How well do first-principles methods describe antiperovskite Fe3PtN?

Lattice constant a. Calculations give 3.797 Å with PBEsol and 3.847 Å with r²SCAN. Measurements give 3.857 Å (cubic, 293 K).

Net moment. Calculations give 1.643 μB/atom with TPSS, 1.563 μB/atom with LDA (VWN), 1.65 μB/atom with OFR2, 1.649 μB/atom with TM, 1.744 μB/atom with r2SCAN+rVV10, 1.762 μB/atom with SCAN, 1.574 μB/atom with PBEsol, 1.607 μB/atom with PBEsol+SOC, 1.61 μB/atom with LDA, 1.745 μB/atom with r2SCAN+SOC and 1.746 μB/atom with r²SCAN. Measurements give 1.58 μB (saturation moment per atom, fcc) and 1.55 μB (saturation moment per atom).